DFT results

gaseous Ta(OH)3 (name: trihydroxotantalum) was studied in r2SCAN-D4//ωB97X-D3(BJ) (remark: not checked against measurements), where its IE_v equals 6.17 eV and its adiabatic ionization energy (AIE) equals 6.07 eV. gaseous SnMe3(NH2) (name: amidotrimethyltin) was studied in PBE0-D3(BJ)//ωB97X-D3(BJ) (remark: not checked against measurements), where its IE_v equals 8.59 eV and its adiabatic ionization energy (AIE) equals 8.01 eV. Within r2SCAN-D4//ωB97X-D3(BJ), gaseous ZnEt(OEt) (name: ethoxo(ethyl)zinc) (remark: not checked against measurements) is found to have an IE_v of 8.82 eV and an adiabatic ionization energy (AIE) of 8.61 eV. Within CCSD(T)//ωB97X-D3(BJ), gaseous Ru(OAc) (name: (acetato)ruthenium) (remark: not checked against measurements) is found to have an IE_v of 7.83 eV, an adiabatic ionization energy (AIE) of 7.38 eV and an AEA of 1.11 eV. Within B2GP-PLYP-D3(BJ)//ωB97X-D3(BJ), gaseous Ge(CF3) (name: (trifluoromethyl)germanium) (remark: not checked against measurements) is found to have an IE_v of 8.29 eV, an ionization energy (adiabatic, cation rearranged) of 7.23 eV, a vertical electron affinity (VEA) of 1.59 eV, an AEA of 1.72 eV and a vertical detachment energy (VDE) of the anion of 1.81 eV. gaseous AlCl(SH) (name: chloro(sulfanyl)aluminium) was studied in r2SCAN-D4//ωB97X-D3(BJ) (remark: not checked against measurements), where its IE_v equals 8.44 eV, its adiabatic ionization energy (AIE) equals 7.61 eV, its vertical electron affinity (VEA) equals 1.44 eV, its AEA equals 1.91 eV and its vertical detachment energy (VDE) of the anion equals 2.30 eV. gaseous SnH(OMe)3 (name: hydridotrimethoxotin) was studied in PBE0-D3(BJ)//ωB97X-D3(BJ) (remark: not checked against measurements), where its IE_v equals 9.53 eV, its adiabatic ionization energy (AIE) equals 9.02 eV, its AEA equals 0.76 eV and its vertical detachment energy (VDE) of the anion equals 2.30 eV. gaseous SiF4(NH3) (name: amminetetrafluorosilicon) was studied in B2GP-PLYP-D3(BJ)//ωB97X-D3(BJ) (remark: not checked against measurements), where its IE_v equals 13.16 eV and its adiabatic ionization energy (AIE) with the cation as a loose complex of fragments equals 9.97 eV.